Simulation summary

When the tetragonal Rh2LaSi2N (1 0 0) surface (space group I4/mmm) (6.0 Å thick layer) is calculated with HSE06 (remark: doubtful: it includes the strain energy of another functional's geometry), the surface energy γ is 1.92 J/m2.
We ran r2SCAN+D3(BJ)-ATM on a (1 0 0)-oriented surface of orthorhombic barium ruthenium oxide (BaRu2O6) (space group Pbam) (12.0 Å thick layer) and found that its surface energy γ is 0.99 J/m2.
We ran HSE06 on a (11-20)-oriented surface of hexagonal SrMgZn intermetallic (space group P-6m2) (9.6 Å thick layer) (remark: doubtful: it includes the strain energy of another functional's geometry) and found that its surface energy γ is 0.67 J/m2.
We ran PBEsol on a (0 0 1)-oriented surface of monoclinic cesium thallium fluoride (CsTlF2) (space group C2/m) (10.8 Å thick layer) and found that its surface energy γ is 0.32 J/m2.
When a (1 0 0)-oriented surface of tetragonal Pd4Ni5 intermetallic (space group I4/mmm) (7.8 Å thick layer) is calculated with MEAM (force field), the surface energy γ is 1.77 J/m2.
We ran PBEsol on the (11-20) surface of KGeVCl6 (space group P312) (13.0 Å film) and found that its surface energy γ is 0.18 J/m2.
When the (11-20) surface of Cs4ZnAs2 (space group R-3m) (9.2 Å film) is calculated with r2SCAN, the surface energy γ is 0.26 J/m2.
We ran EAM (force field) on the (010) surface of Co2PtNi4 (space group Imm2) (7.0 Å film) and found that its surface energy γ is 2.14 J/m2.
When a (1 0 1)-oriented surface of tetragonal Hf4InSn intermetallic (space group P4/mcc) (6.5 Å thick layer) is calculated with HSE06 (remark: doubtful: it includes the strain energy of another functional's geometry), the surface energy γ is 1.62 J/m2.
We ran r2SCAN on a (1 0 0)-oriented surface of tetragonal iron thallium selenide (Fe2TlSe2) (space group I4/mmm) (7.2 Å thick layer) and found that its surface energy γ is 0.40 J/m2.
We ran r2SCAN on the tetragonal cerium dicarbide (1 1 0) surface (7.9 Å thick layer) and found that its surface energy γ is 0.82 J/m2.
When the half-Heusler IrZrAs (1 1 0) surface (space group F-43m) (12.9 Å thick layer) is calculated with HSE12s (remark: doubtful: it includes the strain energy of another functional's geometry), the surface energy γ is 1.88 J/m2.